Calculated properties

Q: What does SOGGA give for Vac_V[0] in tetragonal VFePt₂ (P4/mmm, tetragonal) (32-atom cell, from the pure elements) (remark: doubtful: it includes the strain energy of another functional's geometry)?
A: The defect formation energy is 2.23 eV.

Q: What does PET-OMat-S (machine-learned potential) give for tetragonal Sc₄PdGa₃ (P4/mmm, tetragonal) (remark: without LO-TO splitting)?
A: The top optical phonon is 246 cm⁻¹.

Q: What does r2SCAN give for V_Ni[0] in trigonal Ti₂CoNi₂Si₄ (P3̄m1, trigonal) (36-atom cell)?
A: The mean outward shift of the defect site's first shell of neighbours is -0.058 Å and the largest shift of a host atom is 0.266 Å.

Q: What does HSE06 give for a film with its surfaces parallel to the (100) planes of MgScHf (about 8 Å thick, with In for the outermost Mg)?
A: The density of states within about 0.2 eV of the Fermi level is 0.781 states/eV per atom.

Q: What does r2SCAN give for Bi_Te in orthorhombic Rb₂Cu₂HfTe₄ (C222, orthorhombic) (1 in 16)?
A: The substitution energy is 2.03 eV.

Q: What does PBEsol give for monoclinic Li₈ZnCdN₄ (P2/m, monoclinic)?
A: The energy of formation is -0.38 eV per atom.

Task: estimate the TASK result for cubic scandium fluoride (remark: doubtful).
Answer: mean electron mass 1.90 electron masses

Task: estimate the LDA result for V_In[0] in hexagonal SrIn₂N₂ (P6₃/mmc, hexagonal) (40-atom cell, from the pure elements) (remark: doubtful: it includes the strain energy of another functional's geometry).
Answer: defect formation energy 4.49 eV

Q: What does CHGNet 0.3.0 (machine-learned potential) give for NiBiO4 (I41md)?
A: The shear modulus (Hill average) is 27.51 GPa, the Young's modulus (Hill average) is 74.99 GPa, the elastic constant C11 is 160.7 GPa, the elastic constant C12 is 13.84 GPa, the elastic constant C13 is 76.29 GPa and the elastic constant C33 is 207.5 GPa.

Q: What does PBEsol give for monoclinic CsH₄MnO₂F₄ (C2/c, monoclinic)?
A: The lattice constant a is 11.89 Å, the lattice constant b is 6.552 Å and the lattice constant c is 9.273 Å.

Q: What does HSE06 give for a (100)-oriented surface of tetragonal Cs₂SnCl₃Br (I4mm, tetragonal) (11.0 Å film)?
A: The calculated smallest direct gap is 3.132 eV.

Task: estimate the HSE06 result for tetragonal Ti₂FePtSb₂ (I4̄2d, tetragonal).
Answer: calculated band gap 1.61 eV